Compound, Space group, Case, Method, Computed band gap [eV]
Ga₆Al₇SbAs₁₄, R3, NM calculation, r2SCANh, 0.83
manganese molybdenum nitride Mn₄MoN₅, I4/m, -, DFT-r2SCAN, 0.00